## SiO2-covered 4H-SiC(1-100), Si atom (bonded to 3 C at 1.99 to 2.00 Å; 0.0 Å from the defect's centre; at the interface) at a Si dangling bond (backed by three C) (charge -1; at the interface) in a stack
PBEsol ΔSCF on HSE06 geometries results
remark: atoms' shifts narrowly missed their lab check; one small model of the interface; the frozen core made Si's shifts 12% too large in test molecules
core-level Si 2p binding-energy shift (relative to the mean line inside the 4H-SiC without the defect): -1.94 eV
initial-state part of the Si 2p shift (relative to the mean line inside the 4H-SiC without the defect): -1.84 eV
final-state (screening) part of the Si 2p shift (relative to the mean line inside the 4H-SiC without the defect): -0.10 eV

## the aqueous cleavage of the Si-O bond of Si(OSiH3)3-OH (a cluster model of SiO2) by NH3, 3 further explicit waters, etchant at 1 mol/L, associative path
ωB97M-V/SMD//B3LYP-D4 results
remark: this method missed its lab check
Gibbs energy of the reactant complex relative to the separated reactants (25 °C): 23.8 kJ/mol
Gibbs energy of the second transition state relative to the separated reactants (2 H transfers, 25 °C): 134.6 kJ/mol
Gibbs energy of the second intermediate relative to the separated reactants (adduct, 25 °C): 133.1 kJ/mol
Gibbs energy of the third transition state relative to the separated reactants (H transfer, 25 °C): 134.4 kJ/mol

## HfO2 in Pca21, Zr on Hf's site, charge -1, spin 1/2, about C1 symmetry, nucleus: O with 3 Hf at 2.12 to 2.24 Å and 1 Zr at 2.22 Å, 2.22 Å from the atom with the most spin
HSE06 results
remark: the electron may be partly the host's own
net p spin on the atom (in its PAW sphere): 0.016 electrons

## initially bare tetragonal SrTiO3(001), SrO-ended, after adsorbing 2.5 HBr per nm², 1.21 nm² cell
r2SCAN+rVV10 results
remark: from a provisional projection
mean ICOHP of the intact back bonds to Sr, Ti before the modification (surface O bonded to 1 H of the added atoms): -2.13 eV
mean ICOHP of the intact back bonds to Sr, Ti after the modification (surface O bonded to 1 H of the added atoms): -1.38 eV

## hafnon (HfSiO4), cobalt substitutional on hafnium, charge -3, spin 1, about C2v symmetry, nucleus: Si with 4 O at 1.59 to 1.64 Å, 3.77 Å from the atom with the most spin, mean of 2 alike
DD-PBE0 on HSE06 geometries results
net spin on the atom (in its Voronoi cell): 0.000 electrons

## amorphous ZrF4 (a-ZrF4), reaction ZrI2* + 2 F* → Zr vacancy + ZrF2I2(g) at a top Zr atom (originally bonded to 6 F), periodic surface cell, 1.39 nm² in area
RPBE//r2SCAN+rVV10 results
remark: not checked against measurements; one site of one small amorphous model
desorption energy of the etch product: 0.43 eV

## gaseous PhSH, name: benzenethiol
binary-encounter-Bethe (BEB) theory on G0W0 levels//ωB97X-D3(BJ) results
remark: not checked against measurements
total electron-impact ionization cross section at 70 eV: 18.1 Å²
total electron-impact ionization cross section at 100 eV: 17.4 Å²
total electron-impact ionization cross section at 200 eV: 13.5 Å²
total electron-impact ionization cross section at 500 eV: 7.77 Å²
total electron-impact ionization cross section at 1000 eV: 4.68 Å²

## reaction cyclo[CH(SiH)CHCHCHCH]* → (Cp)* + SiH* on Si-terminated Mo5Si3(110)
rev-vdW-DF2 results
Si-C distance in the transition state (breaking bond): 2.63 Å
magnitude of the transition state's imaginary frequency (rigid slab): 225 cm-1
net Bader charge on the adsorbate in the transition state: -1.29 e
zero-point correction to the forward barrier: -0.06 eV